DFT results

Within PBEsol, monoclinic ordered BaSn0.5Si0.5Ge [Pc] is found to have a N(E) within ~0.4 eV of E_F of 0.214 states/eV per atom and an enthalpy of mixing ΔH_mix from the P2/c end members BaSiGe and BaSnGe of 12.32 meV atom⁻¹.
Within PBEsol, tetragonal Cd4AsSe2I(100) surface [I-42m] (15.6 Å slab) is found to have a calculated bandgap energy of 0.9 eV.